Simulation summary

Calculations on ordered Ba0.5Sr0.5Ge3 [P-6m2] with r2SCAN yield a total magnetic moment per atom of 0.00 Bohr magnetons per atom.

Calculations on PdAcGe2Si [I4mm] with PBEsol yield a cell volume per atom of 19.9 Å³/atom.